First-principles data

According to ωB97X-D3(BJ), the transition state of the gas-phase ligand exchange RhCl(CO)2 + GeH4 → RhH(CO)2 + GeH3Cl (singlet path, step 2 of 2) has an abs(ν_imag) of 129 cm⁻¹, a r_Rh–Ge (extra reactant–reactant bond) of 2.63 Å, a Mayer bond order of the additional Rh–Ge bond between the two reactants of 0.45 and a q_Hirshfeld (first reactant fragment) of -0.02 e.
At the ωB97X-D3(BJ) level, the transition state of the gas-phase protolysis Sc(N(CH3)2)3 + N2H4 → Sc(N(CH3)2)2(NH2NH) + HN(CH3)2 (singlet-state reaction) shows an abs(ν_imag) of 1220 cm⁻¹ and a q_Hirshfeld (first reactant fragment) of -0.13 e.
At the ωB97X-D3(BJ) level, the activated complex in the gas-phase protolytic reaction RhCl(PF3)2 + (CH3)2NNH2 → Rh(CH3N(CH3)NH)(PF3)2 + HCl (singlet-state reaction) shows an abs(ν_imag) of 19 cm⁻¹ and a q_Hirshfeld (first reactant fragment) of -0.36 e.
At the ωB97X-D3(BJ) level, the transition state of the gas-phase protolysis BF2CH3 + HF → BF3 + CH4 (singlet path) shows an abs(ν_imag) of 1193 cm⁻¹, a r_B–H (extra reactant–reactant bond) of 1.51 Å, a Mayer bond order of the additional B–H bond between the two reactants of 0.14 and a q_Hirshfeld (first reactant fragment) of -0.03 e.
At the ωB97X-D3(BJ) level, the transition state of the gas-phase reaction CoCp(CO)2 + SiH(OSiH3)3 → CoH(CO)2 + Si(OSiH3)3(cyclo[CHCHCHCHCH]) (triplet path; second reactant: a molecular model of a hydride; surface modeled: silica) shows an abs(ν_imag) of 77 cm⁻¹, a r_Co–Si (extra reactant–reactant bond) of 2.97 Å, a Mayer bond order of the additional Co–Si bond between the two reactants of 0.17, a r_C–Si (extra reactant–reactant bond) of 2.65 Å, a Mayer bond order of the additional C–Si bond between the two reactants of 0.15 and a q_Hirshfeld (first reactant fragment) of 0.26 e.
At the B3LYP-D4/C-PCM level, the second transition state in the aqueous cleavage of the Al-O bond of AlF2(H2O)-OAl(OH)2(H2O) (a cluster model of Al2O3) by HF (3 further explicit waters, etchant at 1 mol/L, a path on which the metal first binds the new group; at this point: Al-O breaks) shows a magnitude of the unstable-mode frequency of 52 cm⁻¹.
According to ωB97X-D3(BJ), the transition state of the gas-phase protolysis Al(CH3CH(CH3)O)(CH3)2 + HI → Al(CH3CH(CH3)O)(CH3)I + CH4 (singlet path) has an abs(ν_imag) of 620 cm⁻¹, a r_Al–H (extra reactant–reactant bond) of 1.95 Å, a Mayer bond order of the additional Al–H bond between the two reactants of 0.12 and a q_Hirshfeld (first reactant fragment) of -0.05 e.
At the ωB97X-V level, the gas-phase protonolysis TS for RuOF4 + HCOOH → RuO(HCOO)F3 + HF (singlet-state reaction) shows an abs(ν_imag) of 101 cm⁻¹ and a q_Hirshfeld (first reactant fragment) of 0.01 e.